| crystal | case | functional | remark | result |
|---|---|---|---|---|
| gaseous Zr(NEtMe)3 | name: tris(ethylmethylamido)zirconium | G0W0@ωB97X-D3(BJ)//ωB97X-D3(BJ) | not checked against measurements | binding energy of occupied level 13 (counted from the highest, with levels of like energy grouped) 19.0 eV; binding energy of occupied level 14 (counted from the highest, with levels of like energy grouped) 21.2 eV; binding energy of occupied level 15 (counted from the highest, with levels of like energy grouped) 23.8 eV; binding energy of occupied level 16 (counted from the highest, with levels of like energy grouped) 26.8 eV; binding energy of occupied level 17 (counted from the highest, with levels of like energy grouped) 35.2 eV; binding energy of occupied level 18 (counted from the highest, with levels of like energy grouped) 35.6 eV |
| gaseous TaF5(py) | name: pentafluoro(pyridine)tantalum | G0W0@ωB97X-D3(BJ)//ωB97X-D3(BJ) | not checked against measurements | binding energy of occupied level 13 (counted from the highest, with levels of like energy grouped) 16.6 eV; binding energy of occupied level 14 (counted from the highest, with levels of like energy grouped) 17.0 eV; binding energy of occupied level 15 (counted from the highest, with levels of like energy grouped) 17.3 eV; binding energy of occupied level 16 (counted from the highest, with levels of like energy grouped) 17.5 eV; binding energy of occupied level 17 (counted from the highest, with levels of like energy grouped) 19.1 eV; binding energy of occupied level 18 (counted from the highest, with levels of like energy grouped) 21.8 eV |
| gaseous ZrF4(thf) | name: tetrafluoro(tetrahydrofuran)zirconium | G0W0@ωB97X-D3(BJ)//ωB97X-D3(BJ) | not checked against measurements | binding energy of occupied level 13 (counted from the highest, with levels of like energy grouped) 18.2 eV; binding energy of occupied level 14 (counted from the highest, with levels of like energy grouped) 18.2 eV; binding energy of occupied level 15 (counted from the highest, with levels of like energy grouped) 20.9 eV; binding energy of occupied level 16 (counted from the highest, with levels of like energy grouped) 20.9 eV; binding energy of occupied level 17 (counted from the highest, with levels of like energy grouped) 24.9 eV; binding energy of occupied level 18 (counted from the highest, with levels of like energy grouped) 26.1 eV |
| gaseous MoCl(CO)5 | name: pentacarbonylchloromolybdenum | G0W0@ωB97X-D3(BJ)//ωB97X-D3(BJ) | not checked against measurements | binding energy of occupied level 13 (counted from the highest, with levels of like energy grouped) 16.6 eV; binding energy of occupied level 14 (counted from the highest, with levels of like energy grouped) 16.8 eV; binding energy of occupied level 15 (counted from the highest, with levels of like energy grouped) 19.4 eV; binding energy of occupied level 16 (counted from the highest, with levels of like energy grouped) 19.8 eV; binding energy of occupied level 17 (counted from the highest, with levels of like energy grouped) 23.1 eV; binding energy of occupied level 18 (counted from the highest, with levels of like energy grouped) 35.5 eV |
| gaseous SiMe2(OiPr) | name: isopropoxodimethylsilicon | G0W0@ωB97X-D3(BJ)//ωB97X-D3(BJ) | not checked against measurements | binding energy of occupied level 13 (counted from the highest, with levels of like energy grouped) 15.1 eV; binding energy of occupied level 14 (counted from the highest, with levels of like energy grouped) 15.6 eV; binding energy of occupied level 15 (counted from the highest, with levels of like energy grouped) 17.4 eV; binding energy of occupied level 16 (counted from the highest, with levels of like energy grouped) 19.5 eV; binding energy of occupied level 17 (counted from the highest, with levels of like energy grouped) 22.3 eV; binding energy of occupied level 18 (counted from the highest, with levels of like energy grouped) 22.5 eV |
| gaseous Re(OH)2 | name: dihydroxorhenium | G0W0@ωB97X-D3(BJ)//ωB97X-D3(BJ) | not checked against measurements; a ground state's spin is unsure | binding energy of occupied level 13 (counted from the highest, with levels of like energy grouped) 31.2 eV |
| gaseous PtCl(CO)2 | name: dicarbonylchloroplatinum | G0W0@ωB97X-D3(BJ)//ωB97X-D3(BJ) | not checked against measurements | binding energy of occupied level 13 (counted from the highest, with levels of like energy grouped) 17.1 eV; binding energy of occupied level 14 (counted from the highest, with levels of like energy grouped) 17.4 eV; binding energy of occupied level 15 (counted from the highest, with levels of like energy grouped) 17.7 eV; binding energy of occupied level 16 (counted from the highest, with levels of like energy grouped) 20.2 eV; binding energy of occupied level 17 (counted from the highest, with levels of like energy grouped) 20.5 eV; binding energy of occupied level 18 (counted from the highest, with levels of like energy grouped) 23.8 eV |
| gaseous AsMe2(tBu) | name: (tert-butyl)dimethylarsine | G0W0@ωB97X-D3(BJ)//ωB97X-D3(BJ) | - | binding energy of occupied level 13 (counted from the highest, with levels of like energy grouped) 18.9 eV |
| gaseous P(OH)2 | name: dihydroxophosphorus | G0W0@ωB97X-D3(BJ)//ωB97X-D3(BJ) | not checked against measurements | binding energy of occupied level 13 (counted from the highest, with levels of like energy grouped) 21.1 eV; binding energy of occupied level 14 (counted from the highest, with levels of like energy grouped) 31.8 eV; binding energy of occupied level 15 (counted from the highest, with levels of like energy grouped) 32.8 eV |
| gaseous WO2(NEtMe)2 | name: bis(ethylmethylamido)dioxotungsten | G0W0@ωB97X-D3(BJ)//ωB97X-D3(BJ) | not checked against measurements | binding energy of occupied level 13 (counted from the highest, with levels of like energy grouped) 14.3 eV; binding energy of occupied level 14 (counted from the highest, with levels of like energy grouped) 14.5 eV; binding energy of occupied level 15 (counted from the highest, with levels of like energy grouped) 15.3 eV; binding energy of occupied level 16 (counted from the highest, with levels of like energy grouped) 16.2 eV; binding energy of occupied level 17 (counted from the highest, with levels of like energy grouped) 16.7 eV; binding energy of occupied level 18 (counted from the highest, with levels of like energy grouped) 19.8 eV |
| gaseous WCl2Br3 | name: tribromodichlorotungsten | G0W0@ωB97X-D3(BJ)//ωB97X-D3(BJ) | not checked against measurements | binding energy of occupied level 13 (counted from the highest, with levels of like energy grouped) 13.9 eV; binding energy of occupied level 14 (counted from the highest, with levels of like energy grouped) 13.9 eV; binding energy of occupied level 15 (counted from the highest, with levels of like energy grouped) 14.2 eV; binding energy of occupied level 16 (counted from the highest, with levels of like energy grouped) 15.0 eV; binding energy of occupied level 17 (counted from the highest, with levels of like energy grouped) 23.8 eV; binding energy of occupied level 18 (counted from the highest, with levels of like energy grouped) 24.5 eV |
| gaseous GeCl2(PMe3) | name: dichloro(trimethylphosphine)germanium | G0W0@ωB97X-D3(BJ)//ωB97X-D3(BJ) | - | binding energy of occupied level 13 (counted from the highest, with levels of like energy grouped) 16.4 eV; binding energy of occupied level 14 (counted from the highest, with levels of like energy grouped) 18.9 eV |
| gaseous CuCl(vtms) | name: chloro(vinyltrimethylsilane)copper | G0W0@ωB97X-D3(BJ)//ωB97X-D3(BJ) | not checked against measurements | binding energy of occupied level 13 (counted from the highest, with levels of like energy grouped) 14.4 eV; binding energy of occupied level 14 (counted from the highest, with levels of like energy grouped) 14.8 eV; binding energy of occupied level 15 (counted from the highest, with levels of like energy grouped) 15.3 eV; binding energy of occupied level 16 (counted from the highest, with levels of like energy grouped) 16.1 eV; binding energy of occupied level 17 (counted from the highest, with levels of like energy grouped) 17.2 eV; binding energy of occupied level 18 (counted from the highest, with levels of like energy grouped) 20.1 eV |
| gaseous SnMe(NH2)2 | name: diamido(methyl)tin | G0W0@ωB97X-D3(BJ)//ωB97X-D3(BJ) | not checked against measurements | binding energy of occupied level 13 (counted from the highest, with levels of like energy grouped) 16.0 eV; binding energy of occupied level 14 (counted from the highest, with levels of like energy grouped) 22.1 eV; binding energy of occupied level 15 (counted from the highest, with levels of like energy grouped) 25.7 eV; binding energy of occupied level 16 (counted from the highest, with levels of like energy grouped) 26.0 eV |
| gaseous Zr(OiPr)4 | name: tetraisopropoxozirconium | G0W0@ωB97X-D3(BJ)//ωB97X-D3(BJ) | not checked against measurements | binding energy of occupied level 13 (counted from the highest, with levels of like energy grouped) 19.0 eV; binding energy of occupied level 14 (counted from the highest, with levels of like energy grouped) 22.3 eV; binding energy of occupied level 15 (counted from the highest, with levels of like energy grouped) 24.1 eV; binding energy of occupied level 16 (counted from the highest, with levels of like energy grouped) 29.5 eV; binding energy of occupied level 17 (counted from the highest, with levels of like energy grouped) 37.0 eV |
| gaseous TaF3Cl2 | name: dichlorotrifluorotantalum | G0W0@ωB97X-D3(BJ)//ωB97X-D3(BJ) | not checked against measurements | binding energy of occupied level 13 (counted from the highest, with levels of like energy grouped) 17.3 eV; binding energy of occupied level 14 (counted from the highest, with levels of like energy grouped) 17.8 eV; binding energy of occupied level 15 (counted from the highest, with levels of like energy grouped) 25.6 eV; binding energy of occupied level 16 (counted from the highest, with levels of like energy grouped) 36.0 eV; binding energy of occupied level 17 (counted from the highest, with levels of like energy grouped) 37.0 eV |
| gaseous Mo(PF3)4 | name: tetrakis(trifluorophosphine)molybdenum | G0W0@ωB97X-D3(BJ)//ωB97X-D3(BJ) | not checked against measurements | binding energy of occupied level 13 (counted from the highest, with levels of like energy grouped) 19.1 eV; binding energy of occupied level 14 (counted from the highest, with levels of like energy grouped) 19.1 eV; binding energy of occupied level 15 (counted from the highest, with levels of like energy grouped) 19.6 eV; binding energy of occupied level 16 (counted from the highest, with levels of like energy grouped) 22.2 eV; binding energy of occupied level 17 (counted from the highest, with levels of like energy grouped) 22.7 eV; binding energy of occupied level 18 (counted from the highest, with levels of like energy grouped) 38.2 eV |
| gaseous MnMe(CO) | name: carbonyl(methyl)manganese | G0W0@ωB97X-D3(BJ)//ωB97X-D3(BJ) | not checked against measurements; a structure keeps a stray imaginary mode | binding energy of occupied level 13 (counted from the highest, with levels of like energy grouped) 15.3 eV; binding energy of occupied level 14 (counted from the highest, with levels of like energy grouped) 15.5 eV; binding energy of occupied level 15 (counted from the highest, with levels of like energy grouped) 18.5 eV; binding energy of occupied level 16 (counted from the highest, with levels of like energy grouped) 18.9 eV; binding energy of occupied level 17 (counted from the highest, with levels of like energy grouped) 21.1 eV; binding energy of occupied level 18 (counted from the highest, with levels of like energy grouped) 34.2 eV |
| gaseous TiCl(NMe2) | name: chloro(dimethylamido)titanium | G0W0@ωB97X-D3(BJ)//ωB97X-D3(BJ) | not checked against measurements | binding energy of occupied level 13 (counted from the highest, with levels of like energy grouped) 23.3 eV; binding energy of occupied level 14 (counted from the highest, with levels of like energy grouped) 23.5 eV; binding energy of occupied level 15 (counted from the highest, with levels of like energy grouped) 27.6 eV |
| gaseous SiCl2(OtBu) | name: (tert-butoxo)dichlorosilicon | G0W0@ωB97X-D3(BJ)//ωB97X-D3(BJ) | not checked against measurements | binding energy of occupied level 13 (counted from the highest, with levels of like energy grouped) 13.6 eV; binding energy of occupied level 14 (counted from the highest, with levels of like energy grouped) 13.8 eV; binding energy of occupied level 15 (counted from the highest, with levels of like energy grouped) 14.0 eV; binding energy of occupied level 16 (counted from the highest, with levels of like energy grouped) 14.2 eV; binding energy of occupied level 17 (counted from the highest, with levels of like energy grouped) 14.7 eV; binding energy of occupied level 18 (counted from the highest, with levels of like energy grouped) 15.7 eV |
| gaseous GaF(NH2) | name: amidofluorogallium | G0W0@ωB97X-D3(BJ)//ωB97X-D3(BJ) | not checked against measurements | binding energy of occupied level 13 (counted from the highest, with levels of like energy grouped) 27.4 eV; binding energy of occupied level 14 (counted from the highest, with levels of like energy grouped) 34.9 eV |
| gaseous FeCp(NH2) | name: amido(cyclopentadienyl)iron | G0W0@ωB97X-D3(BJ)//ωB97X-D3(BJ) | not checked against measurements | binding energy of occupied level 13 (counted from the highest, with levels of like energy grouped) 12.3 eV; binding energy of occupied level 14 (counted from the highest, with levels of like energy grouped) 13.0 eV; binding energy of occupied level 15 (counted from the highest, with levels of like energy grouped) 13.2 eV; binding energy of occupied level 16 (counted from the highest, with levels of like energy grouped) 13.2 eV; binding energy of occupied level 17 (counted from the highest, with levels of like energy grouped) 13.7 eV; binding energy of occupied level 18 (counted from the highest, with levels of like energy grouped) 13.8 eV |
| gaseous PtF6 | name: platinum hexafluoride | G0W0@ωB97X-D3(BJ)//ωB97X-D3(BJ) | not checked against measurements | binding energy of occupied level 13 (counted from the highest, with levels of like energy grouped) 19.6 eV; binding energy of occupied level 14 (counted from the highest, with levels of like energy grouped) 20.0 eV; binding energy of occupied level 15 (counted from the highest, with levels of like energy grouped) 20.3 eV; binding energy of occupied level 16 (counted from the highest, with levels of like energy grouped) 20.6 eV; binding energy of occupied level 17 (counted from the highest, with levels of like energy grouped) 20.9 eV; binding energy of occupied level 18 (counted from the highest, with levels of like energy grouped) 37.3 eV |
| gaseous SiCl2(OMe) | name: dichloro(methoxo)silicon | G0W0@ωB97X-D3(BJ)//ωB97X-D3(BJ) | not checked against measurements | binding energy of occupied level 13 (counted from the highest, with levels of like energy grouped) 16.0 eV; binding energy of occupied level 14 (counted from the highest, with levels of like energy grouped) 16.4 eV; binding energy of occupied level 15 (counted from the highest, with levels of like energy grouped) 18.2 eV; binding energy of occupied level 16 (counted from the highest, with levels of like energy grouped) 23.3 eV; binding energy of occupied level 17 (counted from the highest, with levels of like energy grouped) 25.3 eV; binding energy of occupied level 18 (counted from the highest, with levels of like energy grouped) 25.9 eV |